First-principles data

Q: What does harmonic transition-state theory on optB88-vdW//rev-vdW-DF2 give for the surface reaction Al(CH$_3$)$_3$(a) → Al(CH$_3$)$_2$(a) + CH$_3$(a) on Al-terminated θ-CuAl$_2$(001) prefunctionalized with 1.6 acac groups/nm² (1.83 nm² cell, acac: acetylacetonate) (remark: the same calculation in rev-vdW-DF2 missed its lab check on clean surfaces' barriers; may be too fast, as any rise to the separated fragments isn't counted)?
A: The log10(reaction probability per collision from the gas) at 300 °C, site blocking by the layer ignored is -0.3.

Q: What does harmonic transition-state theory on optB88-vdW//rev-vdW-DF2 give for the reaction Ir(EtCp)(cod)* → Ir(EtCp)* + cod* on Ir(111) precovered with 5.0 O per nm² (1.61 nm² cell, cod: 1,5-cyclooctadiene) (remark: the same calculation in rev-vdW-DF2 missed its lab check on clean surfaces' barriers; the barrier may be too high, as the path starts above the reactants' lowest state; any barrier to entering the layer is left out; DFT didn't follow the whole path; may be too fast, as any rise to the separated fragments isn't counted)?
A: The log10(reaction probability per collision from the gas) at 300 °C, site blocking by the layer ignored is -5.0.

Task: estimate the harmonic transition-state theory on rev-vdW-DF2 result for N$_2$H$_4$(ads) → NH$_2$NH(ads) + H(ads) on Mo(110) at a NH precoverage of 7.1 nm⁻² (1.12 nm² cell) (remark: this method missed its lab check on clean surfaces' barriers; the layer has a lower arrangement that the search missed; the layer rearranges into a higher form than its reference, and a lower one may exist; the search may have missed a lower arrangement of the layer; any barrier to entering the layer is left out).
Answer: log10(reaction probability per collision from the gas) at 300 °C, site blocking by the layer ignored -0.1

Task: estimate the harmonic transition-state theory on rev-vdW-DF2 result for the reaction Ru(tmm)(CO)3* → Ru(CH2C(CH)CH2)(CO)3* + H* on Ru(0001) precovered with 10.1 H per nm² (1.59 nm² cell, tmm: trimethylenemethane) (remark: this method missed its lab check on clean surfaces' barriers; the search may have missed a lower arrangement of the layer; may be too fast, as any rise to the separated fragments isn't counted).
Answer: log10(reaction probability per collision from the gas) at 300 °C, site blocking by the layer ignored 0.0